Computed values

Q: What does r2SCANh give for Ge2Te3 (P-31m)?
A: The calculated density is 5.72 g/cm^3 and the energy above the convex hull of competing phases is 39 meV per atom.

Task: estimate the r2SCAN meta-GGA result for P as a dilute alloying solute in C49-titanium disilicide.
Answer: phosphorus heat of solution -0.13 eV, solution energy of P referenced to its chemical potential at saturation 0.91 eV, lattice volume change per dissolved phosphorus atom -1.1 Å^3 and ΔH_sol(saturation) − ΔH_sol(elemental reference) 1.04 eV

Q: What does r2SCAN meta-GGA give for DyCd5 (Cmmm)?
A: The volume is 23 Å³ per atom.

Task: estimate the r2SCAN+rVV10 result for D024 HfPd3 (P6_3/mmc).
Answer: calculated band gap 0.0 eV

Q: What does r2SCAN+rVV10 give for lithium indium oxide (LiInO2) (R-3m)?
A: The net spin moment is 0.0 μB/atom.

Q: What does r2SCAN+U give for a neutral Fe vacancy in Ca3MgFe2(CO3)6 (P-1) (Fe-rich)?
A: The E_f is 3.0 eV.

Q: What does r2SCAN meta-GGA give for a neutral O vacancy in Sr2ScCrAsO3 (P4/nmm)?
A: The vacancy-induced change in total magnetic moment is 0.11 Bohr magnetons.

Q: What does r2SCAN meta-GGA give for the (112) surface of Pt4Cu3Al (I4/mmm)?
A: The workfunction is 4.9 eV.